Computed values

LuNiGa (space group Pnma), (210) surface, no spin
functional: r²SCAN
surface energy: 1.50 J/m²

Fe$_{6}$Si$_{2}$B(10$\bar{1}$1) slab (space group P$\bar{6}$2m, hexagonal)
functional: r²SCAN
surface energy: 2.40 J/m²

Li$_{4}$CdO$_{3}$(0001) slab (space group R$\bar{3}$m, rhombohedral)
functional: r²SCAN
surface energy: 0.64 J/m²

CrGeSbO$_{6}$(1 0 0) slab (space group P4$_{2}$nm, tetragonal)
functional: r2SCAN+U
surface energy: 1.49 J/m²

ZrCo6Ge6 (space group P6/mmm), (11-23) surface, no spin
functional: r²SCAN
surface energy: 1.85 J/m²

Sc4TiN5 (space group I4/mmm), (001) surface
functional: r²SCAN
surface energy: 1.34 J/m²

SrIr$_{4}$B$_{4}$(1 3 0) slab (space group P4$_{2}$/n, tetragonal)
functional: r²SCAN
surface energy: 1.54 J/m²

Ca3LaSb3 (space group P213), (100) surface
functional: r2SCAN+rVV10
surface energy: 0.91 J/m²

Sc$_{4}$SiS$_{2}$(2 0 1) slab (space group Cmmm, orthorhombic)
functional: r²SCAN
surface energy: 0.79 J/m²

ThMnCo$_{4}$(10$\bar{1}$1) slab (space group P$\bar{6}$m2, hexagonal)
functional: r²SCAN
surface energy: 1.99 J/m²

B10F12 (space group I41/a), (103) surface
functional: r2SCAN+rVV10
surface energy: 0.15 J/m²

SrAg$_{9}$Al$_{2}$(3 1 0) slab (space group I4$_{1}$/amd, tetragonal)
functional: r²SCAN
surface energy: 0.94 J/m²